DFT results

With ωB97M-V/SMD//B3LYP-D4 with 12 explicit outer waters, we obtain for the aqueous half-reaction [Fe(C2H5NO2)(OH)(H2O)4]²⁺ + e⁻ ⇌ [Fe(C2H4NO2)(H2O)4]⁺ + H2O (ligand, in any protonation state: glycinate) (remark: the method's mean absolute error on like measurements is 0.19 V) a standard reduction potential vs SHE of 0.74 V.
Calculations on monoclinic Hf0.5Zr0.5O2, space group P21/c, with Te substituted on 12.5% of the cation sublattice (σ = 0, single SQS configuration, Hf14Zr14Te4O64) with LDA (remark: not checked against measurements) yield an energy relative to the polar Pca21 phase of -42.5 meV per formula unit.
Calculations on gaseous Rh(PMe3) (name: (trimethylphosphine)rhodium) with PBE0-D3(BJ)//ωB97X-D3(BJ) (remark: not checked against measurements) yield a vertical ionization energy of 6.18 eV and an adiabatic ionization energy of 6.00 eV.
Calculations on the reaction S (adatom) + Si (top layer) → S (top layer) + Si (adatom) (an adatom's exchange into the top layer) on clean Si(001)-2×1, strained by −3.0% in its plane (2.22 nm² cell) with HSE06-D3(BJ)//r2SCAN+rVV10 (remark: not checked against measurements) yield a reaction energy of 0.85 eV and a reaction energy (to the product, at the best site found) of 0.43 eV.
Calculations on an O vacancy in a stack of amorphous ZrO2 between TiN(001) electrodes (7.9 Å from the electrode's outer plane at interface 1, in the amorphous ZrO2, at a site bonded to 4 Zr, 8.6×10¹³ per cm²) with r²SCAN (remark: one site in one model; only metastable here; includes a wider rearrangement of the stack; a lone defect's would differ; not checked against measurements) yield a formation energy at the electrode's Fermi level (against O2 molecules) of 5.80 eV, a scavenging energy to move this site's O into the electrode (negative if favourable) (between the electrode's inner atoms) of 7.42 eV and a scavenging energy to move this site's O into the electrode (negative if favourable) (in a vacancy of N that the electrode already has) of 1.18 eV.
Calculations on the reaction O-H* + Hf(NEtMe)4 → O-Hf(NEtMe)3* + HNEtMe (with further changes of bonds; Hf(NEtMe)4 = tetrakis(ethylmethylamido)hafnium) on amorphous SiO2 with 4.1 OH per 100 Å² of surface (1.45 nm² periodic slab, gas held at 10 Pa) with transition-state theory on ωB97M-V//r2SCAN+rVV10 (remark: not checked against measurements; an upper limit; one patch of a glass that a learned potential made; other bonds change too; the slab has a lower form) yield a Arrhenius activation energy of desorption of the gaseous product (250 °C) of 1.34 eV and a log10 of the rate constant of desorption of the gaseous product in s⁻¹ (250 °C) of 5.1.
Calculations on H interstitial near the nitrided SiO2/4H-SiC interface on the polar (0001) and (000-1) faces (1.9 Å into the a-SiO2 film from interface 1 (Si-polar 4H-SiC(0001) in contact with nitrided SiO2), 1-fold N-coordinated at charge +1, 1-fold Si-coordinated at charge -1) with HSE06 (remark: one site in one model) yield a net spin moment (charge state 0) of 1 μB, a length of the H atom's shortest bond, to Si (charge state 0) of 1.631 Å, an intrinsic atomic orbital (IAO) charge of the H atom (charge state 0) of -0.03 e and a largest Hirshfeld spin of one atom, on N (charge state 0) of 0.35 μB.
Calculations on the removal of one surface atom as HfF4(g) on amorphous HfO2 with 10.0 oxygen atoms per nm² of its clean surface exchanged for fluorine at 2 F per O (1.20 nm² supercell) with HSE06//r2SCAN+rVV10 (remark: not checked against measurements; a rebuilt layer, which a real surface needn't reach; an upper bound; one patch of a glass that a learned potential made; the slab may be too thin) yield a removal energy (at the easiest site found, with any ligands taken from the surface) of 1.37 eV.
Calculations on the 12 O atoms (those within 4 Å of the defect) at an O vacancy (charge +2; the missing O was bonded to 3 In and 2 Zn; nearest metals In at 2.0 Å, In at 2.4 Å, Zn at 2.5 Å, Zn at 2.7 Å and In at 2.7 Å) in amorphous In-Zn oxide (In:Zn = 1:1) with r²SCAN (remark: not checked against measurements; a learned potential made the glass; without the cell's charged background, about 0.2 eV higher per unit of positive charge) yield a mean initial-state O 1s binding-energy shift (relative to the same atoms without the defect) of 0.03 eV.
Calculations on polar orthorhombic (Pca21) HfO2 with Sr on 6.25% of the cation sites and compensating vacancies on 3.12% of the O sites, with the dopants filling adjacent cation planes in turn, normal to the polar phase's b axis (stress-free, Hf30Sr2O62 cell, uniform polarization reversal with the polar and spacer layers swapping roles) with LDA (remark: not checked against measurements) yield a switching barrier of 88.2 meV per formula unit, an energy of the reversed state relative to the start, with the dopants left in place of 48.1 meV per formula unit and a spontaneous polarization (half the charge switched along c) of 46.7 μC/cm².
With r2SCAN+rVV10//rev-vdW-DF2, we obtain for Ir(cod)Cp adsorbed on Ir(211) (cod: 1,5-cyclooctadiene) (remark: the same calculation in rev-vdW-DF2 missed its lab check on binding energies) a harmonic free energy of adsorption at 10 Pa (200 °C) of -1.19 eV, a harmonic free energy of adsorption at 10 Pa (300 °C) of -0.90 eV and a harmonic free energy of adsorption at 10 Pa (400 °C) of -0.61 eV.
With r2SCAN + a Boltzmann size-effect model, we obtain for LiPdIn2 [Fm-3m, cubic] (no grain boundaries, completely diffuse surface scattering, orientation average) (remark: not checked against measurements; its bulk resistivity comes from a calculation that missed its lab check) a thin-film resistivity at 295 K (5 nm thick) of 21.3 μΩ cm, a thin-film resistivity at 295 K (10 nm thick) of 15.6 μΩ cm, a thin-film resistivity at 295 K (20 nm thick) of 12.6 μΩ cm and a thin-film resistivity at 295 K (50 nm thick) of 10.7 μΩ cm.
With r2SCAN (VASP), we obtain for Sb substituting for Si at an intrinsic stacking fault (ISF) on (111) in Si [Fd-3m, cubic] (defect charge 0, associated carrier present (high-doping regime), vs. its site in the bulk) (remark: not checked against measurements; may be wrong, to judge by measurements) a site energy (0.4 Å from the fault's middle, in hexagonal stacking) of -0.069 eV, a site energy (2.8 Å from the fault's middle, in hexagonal stacking) of -0.036 eV, a site energy (3.6 Å from the fault's middle, in cubic stacking) of -0.017 eV, a site energy (5.9 Å from the fault's middle, in cubic stacking) of 0.006 eV and a site energy (9.8 Å from the fault's middle, in cubic stacking) of -0.001 eV.
Calculations on gold in an interstitial position (Au_i) in wurtzite GaN (charge-state-specific ground-state geometry) with HSE06 (remark: not checked against measurements) yield a change in formation energy at a hydrostatic volume change of -1.5% (charge +1, Fermi level at the valence band top) of 437 meV, a change in formation energy at a hydrostatic volume change of +1.5% (charge +1, Fermi level at the valence band top) of -423 meV, a change in formation energy at -2% biaxial strain in the (001) plane (charge +1, Fermi level at the valence band top) of 724 meV, a change in formation energy at +2% biaxial strain in the (001) plane (charge +1, Fermi level at the valence band top) of -693 meV, a change in formation energy at -1% strain under uniaxial stress along [100] in the most favourable orientation (charge +1, Fermi level at the valence band top) of 115 meV and a change in formation energy at +1% strain under uniaxial stress along [100] in the most favourable orientation (charge +1, Fermi level at the valence band top) of -132 meV.
Calculations on Al/Ir-terminated IrAl(110) with one outermost Al atom replaced by Ni with BEEF-vdW on rescaled rev-vdW-DF2 geometries (remark: the same calculation in rev-vdW-DF2 missed its lab check on pure metals) yield a substitution energy (Ni taken from ferromagnetic solid Ni, Al returned to solid Al) of 2.29 eV and a segregation energy (from the like site 4.4 Å deep, negative if this site is favored) of 0.03 eV.
With r²SCAN, we obtain for the Σ55 (756)[11-2] symmetric tilt grain boundary in fcc Rh a radius of the largest interstitial hole, to the nearest nucleus of 2.21 Å.
With r2SCAN with HSE06 band edges, we obtain for aluminum in an interstitial position (Al_i) in 3C-GaP (growth conditions chosen to minimise the dopant's formation energy, Al chemical potential -0.44 eV referenced to the element) (remark: a lower state may be missing; an unsure finite-size correction; not checked against measurements) a formation energy with Fermi level at valence band top (charge +3) of 1.19 eV.
Calculations on an In atom (neighbours O at 2.05, 2.11, 2.12, 2.12 and 2.32 Å; nearest metal Zn at 3.23 Å; 2.29 Å from the defect) at an O vacancy (charge +1; the missing O was bonded to 3 In and 1 Ga; nearest metals In at 2.1 Å, In at 2.3 Å, Ga at 2.7 Å, In at 2.8 Å and In at 3.6 Å) in amorphous InGaZnO4 (cooled at 270 K/ps) with LAK on r2SCAN geometries (remark: not checked against measurements; a learned potential made the glass; it may ionize in a larger cell; the isotropic part lacks core polarization; this form is never the stable one in HSE06) yield an isotropic ¹¹⁵In hyperfine coupling of 76.0 MHz, a principal ¹¹⁵In hyperfine value (smallest in size) of 70.0 MHz, a principal ¹¹⁵In hyperfine value (middle in size) of 71.0 MHz and a principal ¹¹⁵In hyperfine value (largest in size) of 88.0 MHz.
With r2SCAN+rVV10, we obtain for perovskite SrTiO3 with 4 Sr replaced by Ca in a supercell of 8 formula units (one quasi-random cell, (001) film clamped to the lattice of SrMoO3, space group Pm) (remark: not checked against measurements; the perovskite cell's tilts and polarity may come from its cation order; for one orientation of the dopants) a strain energy relative to the stress-free cell of 40.6 meV per formula unit.
With B2GP-PLYP-D3(BJ)//ωB97X-D3(BJ), we obtain for the gas-phase ion-pair formation e⁻ + Si(OH)(OtBu) → Si(OtBu)⁺ + OH⁻ + e⁻ (remark: not checked against measurements) a thermochemical threshold energy at 0 K of 9.31 eV.
With r2SCAN+rVV10, we obtain for Bi_4 cluster adsorbed on Cu(111) (lowest-energy 3D or upright configuration) a shortest Bi-Bi distance within the cluster of 3.07 Å, a shortest distance to a surface Cu atom of 2.65 Å, a net Bader charge on the cluster of 0.42 e, a net Hirshfeld spin moment on the cluster of 0.0 μB and an adhesion energy against the free cluster frozen in this shape (positive if bound) of 3.57 eV.
With LAK with a full core hole on r2SCAN geometries, we obtain for an O atom (neighbours Ga at 1.94 Å (which has 5 O), Ga at 1.97 Å (4 O), Ga at 2.03 Å (6 O), Ga at 2.06 Å (5 O)) in amorphous Ga2O3 (undefected host, quenched structure no. 2, broadening width 1 eV, energies corrected to reproduce the experimental peak in ZnO) (remark: not checked against measurements; a learned potential made the glass) a peak cross-section of the O K-edge absorption (1st of 2 peaks) of 1.47 Mb and a peak cross-section of the O K-edge absorption (2nd of 2 peaks) of 0.75 Mb.
Calculations on a Si dangling bond (backed by three Si, a centre of the Pb family) with added F (charge 0; 0.5 Å into the Si from the interface; nearest its centre are F at 0.8 Å, Si at 0.8 Å and Si at 2.7 Å) in a stack of Si(001)–SiO2 interface model 3 with PBEsol on HSE06 geometries (remark: atoms' shifts narrowly missed their lab check; one small model of the interface) yield an initial-state Si 2p binding-energy shift caused by the defect (mean over 2 atoms 4.5 Å from the defect's centre) of 0.03 eV and an initial-state O 1s binding-energy shift caused by the defect (one atom 4.5 Å from the defect's centre) of -0.04 eV.
With r2SCAN+rVV10, we obtain for a single Ru adatom on the W_0.75Zr_0.25 top layer of W(110) (remark: not checked against measurements; the added element's arrangement is assumed) a hopping diffusion barrier in the easiest direction of 1.860 eV.
Calculations on CH2C(C)CH2* → CH2C(C)CH* + H* on the Si-terminated tetragonal MoSi2(112) surface with harmonic transition-state theory on rev-vdW-DF2 (remark: this method missed its lab check on barriers; the surface itself rearranges) yield a log10 of the forward rate constant in s⁻¹ (200 °C) of 0.3, a log10 of the forward rate constant in s⁻¹ (300 °C) of 2.4, a log10 of the forward rate constant in s⁻¹ (400 °C) of 3.8 and a log10 of the backward rate constant in s⁻¹ (300 °C, per site at unit coverages) of 0.6.
With rev-vdW-DF2//r2SCAN+rVV10, we obtain for the reaction Mo(cht)(CO)3 → Mo(cht)(CO)2* + CO* (Mo(cht)(CO)3 = tricarbonyl(cycloheptatriene)molybdenum) at a full inhibitor layer of butanal (bound by butanal → C4H7O* + ½ H2; 5.9 per nm²) on bare Mo(110) (1.54 nm² cell) (remark: not checked against measurements; from a constrained structure, not a true saddle) a transition-state energy (relative to the separated reactants) of 4.48 eV, an activation barrier (from the adsorbed state) of 4.94 eV and a shift of the transition-state energy by the inhibitor (inhibited less uninhibited surface, each at its best site) of 9.42 eV.
With HSE06, we obtain for interstitial Hf near the interface of monoclinic HfO2(001) on amorphous SiO2 (1.1 Å into the amorphous SiO2 from interface 2, bonded to 5 O at charge +4, bonded to 6 O at charge -2, Fermi level at the VBM of monoclinic HfO2, against hcp Hf) (remark: one site in one model; includes a wider rearrangement of the stack; the defect moves or rebonds away from this site; not converged with the cell's size; a hybrid's energy for a metal is a doubtful reference; not checked against measurements) a formation energy (charge +4) of -14.86 eV.
With r²SCAN, we obtain for a threefold-coordinated Ge with two Si and one Ge neighbours and an unpaired dangling bond, near SiO2 on relaxed Si0.75Ge0.25(001) (0.9 Å into the Si0.75Ge0.25 from interface 1, total charge +1, reaction: Ge-H + H in a bond of the channel → bare Ge + H2) (remark: one path at one site in one model; the same calculation in HSE06 missed its lab check) a forward barrier of 0.99 eV, a reverse barrier of 0.26 eV and a reaction energy (final less initial state) of 0.73 eV.
Calculations on polar orthorhombic (Pca21) Hf0.5Zr0.5O2 with Sc on 6.25% of the cation sites and compensating vacancies on 1.56% of the O sites ((001) film at +2% biaxial strain, one quasi-random Hf15Zr15Sc2O63 cell) with r2SCAN+rVV10 yield a mean Bader charge of Sc of 2.12 e, a mean Bader charge of Hf of 2.73 e, a mean Bader charge of Zr of 2.69 e and a mean Bader charge of O of -1.36 e.
With PBE0-D3(BJ), we obtain for the gas-phase reaction Ga(NEtMe) → GaH + MeN=CHMe (remark: not checked against measurements; the saddle lies below the separated products) an activation enthalpy at 298 K (one step) of 132.0 kJ/mol and an activation entropy at 298 K and 1 bar (one step) of 6 J/(mol K).
With LAK on r2SCAN geometries, we obtain for an In atom (bonded to 4 O; to 5 O without the defect; 2.38 Å from the defect) at an O vacancy holding one H (charge -1; as H on metal; the missing O was bonded to 3 In and 1 Zn; nearest metals In at 1.9 Å, In at 2.2 Å, In at 2.2 Å, In at 2.4 Å and Zn at 2.9 Å) in amorphous 4:2:3 indium-gallium-zinc oxide (remark: such values missed their lab check, which had only other elements; a learned potential made the glass; it may ionize in a larger cell; metals trap two of the electrons, and in HSE06 such forms are almost never as stable as charge +1) a quadrupole coupling C_Q of ¹¹⁵In of 167 MHz.
With LC-ωPBE-D3(BJ)/SMD//B3LYP-D4, we obtain for aqueous-phase scission of the silicon–germanium bond in Si(GeH3)2F-GeH3 (a molecular model for SiGe) by the HF2⁻ ion (1 M etchant, 3 more waters treated explicitly, associative channel) (remark: this method missed its lab check; no saddle was found, so a constrained structure stands in for it) a Gibbs energy of the first transition state relative to the separated reactants (Si-F forms, 25 °C) of 41.2 kJ/mol, a Gibbs energy of the second transition state relative to the separated reactants (Si-Ge breaks, 25 °C) of 87.1 kJ/mol and a Gibbs energy of the third transition state relative to the separated reactants (Si-F forms and 2 H transfers, 25 °C) of 76.9 kJ/mol.